compound  system  functional  min. Ta-Mo interatomic distance, d_min [Å]  net Bader charge of the Ta solute atom [e]  Δδn (normal expansion, relative to clean GB) [Å]
Ta-decorated Σ9 (114)[11̄0] symmetric tilt grain boundary in bcc Mo  substitutional at Mo site, 4.75 solute atoms/nm²  r2SCAN meta-GGA  2.68  0.84  0.05